First-principles data

Q: What does PBEsol ΔSCF on r²SCAN+rVV10 geometries give for a surface Hf atom (bonded to 6 O, and to O of the adsorbate; 3.2 Å below the adsorbate-free surface's top heavy atom) beside intact adsorbed AlMe2(OiPr) on amorphous HfO2 surface at a coverage of 6.7 OH per nm² (coverage 0.84 per nm²) (remark: its lab check passed, but had no case like this; one small patch, and a learned potential made the glass; less sure for a transition metal in a compound)?
A: The Hf 4f7/2 BE shift from the substrate signal is 0.29 eV.

Q: What does PBEsol ΔSCF on r²SCAN+rVV10 geometries give for a Hf atom (bonded to 4 F, and to Mo of the surface) of intact adsorbed HfF4 on bare (110)-oriented molybdenum surface (coverage 0.89 per nm²) (remark: not checked against measurements; less sure for a transition metal in a compound)?
A: The work-function-corrected Hf 4f7/2 binding energy shift vs. Hf with 4 bonded F neighbours in HfF4 vapour (Φ of the adsorbate-free surface added) is -4.51 eV.

Task: estimate the PBEsol ΔSCF on r²SCAN+rVV10 geometries result for a Hf atom (in C6H18HfN3; bonded to 3 N, and to 2 O of the surface) of the adsorbed product of the step O-H* + Hf(NMe2)4 → O-Hf(NMe2)3* + HNMe2 on hydroxylated m-ZrO2(-111) at a bridging OH coverage of 4.5 nm⁻² (coverage 0.75 per nm²) (remark: not checked against measurements; the product may have lower forms; less sure for a transition metal in a compound).
Answer: XPS chemical shift of Hf 4f7/2 with respect to Hf bonded to 4 N in TDMAHf vapor -0.09 eV

Q: What does PBEsol ΔSCF on r²SCAN+rVV10 geometries give for a Hf atom (in C16H41HfN4; bonded to 4 N, and to O of the surface) of reacted Hf(NEt2)4 (turned into C16H41HfN4 (with H from the slab, on O)) on α-cristobalite SiO2(101) with 4.9 Q³ silanols/nm² (coverage 0.61 per nm²) (remark: not checked against measurements; other products may be lower; less sure for a transition metal in a compound)?
A: The core-level Hf 4f7/2 binding-energy shift (relative to Hf bonded to 4 N in gaseous Hf(NEt2)4) is 0.37 eV.

Q: What does r²SCAN ΔSCF on r²SCAN+rVV10 geometries give for a Hf atom (bonded to 4 O, and to W of the surface) of intact adsorbed Hf(OMe)4 on bare (110)-oriented tungsten surface (coverage 0.88 per nm²) (remark: not checked against measurements; less sure for a transition metal in a compound)?
A: The core-level Hf 4f7/2 binding-energy shift (relative to Hf bonded to 4 O in gaseous Hf(OMe)4, after adding the adsorbate-free surface's work function) is -1.58 eV, the initial-state part of the Hf 4f7/2 shift (relative to Hf bonded to 4 O in gaseous Hf(OMe)4, after adding the adsorbate-free surface's work function) is 1.48 eV and the final-state (screening) part of the Hf 4f7/2 shift (relative to Hf bonded to 4 O in gaseous Hf(OMe)4, after adding the adsorbate-free surface's work function) is -3.06 eV.